We ran r²SCAN+U on a WSc$_3$O$_7$(011) slab (space group C222$_1$, No. 20) (0.5 O (out of 3 O) termination above 3 O and 2 O, from the bulk band edges) and found that its electron affinity is 3.9 eV.
When an Ag$_2$BaGeSeS$_3$(1-11) slab (space group P1, No. 1) (2 S termination above BaAg$_2$Ge, from the bulk band edges) is calculated with HSE06, the electron affinity is 3.7 eV.
When a CuYCaS$_3$(011) slab (space group Cmcm, No. 63) (Cu termination above S, from the bulk band edges) is calculated with HSE06, the electron affinity is 4.2 eV.
When a VSe$_4$(11-1) slab (space group C2/c, No. 15) (2 Se termination above Se, from the bulk band edges) is calculated with r²SCAN+rVV10, the electron affinity is 4.3 eV.